[DFT (r2SCAN)] Li4Sr3CaGa3AlN8 (space group P-1): density = 4.45 g/cm³, energy above competing phases = 25 meV/atom, cohesive energy = 4.06 eV/atom
[r2SCAN, without spin-orbit coupling, averaged at 300 K, over all directions] Ca23HgSb8(BO3)8 (space group P3): mean hole mass = 2.16 mₑ
[r2SCAN+rVV10] AgGaP2S6 (space group C2): volume = 21 Å³/atom
[DFT (r2SCAN)] K2MgSn (space group P21/m), (001) surface: work function = 1.5 eV